First-principles data

transition-state theory on HSE06-D3(BJ)//r2SCAN+rVV10 gives the reaction O-[C4H12NSi]* + Hf(NMe2)4 → O-Hf(NMe2)3* + [C4H12NSi]NMe2 (Hf(NMe2)4 = tetrakis(dimethylamido)hafnium) at a full inhibitor layer of bis(dimethylamino)dimethylsilane (bound by SiMe2(NMe2)2 + H* → SiC4H12N* + C2H7N; 1.7 per nm²) on amorphous HfO2 with 6.7 OH/nm² (lateral cell area 1.19 nm², under 10 Pa of gas) (remark: not checked against measurements; a higher saddle may lie on the way; an unconfirmed saddle; one patch of a glass that a learned potential made; other bonds change too; with estimated vibrations) a log10 of the net rate per site in s⁻¹, ignoring competing reactions (150 °C) of -18.9, a log10 of the net rate per site in s⁻¹, ignoring competing reactions (250 °C) of -16.6 and a log10 of the net rate per site in s⁻¹, ignoring competing reactions (350 °C) of -15.0.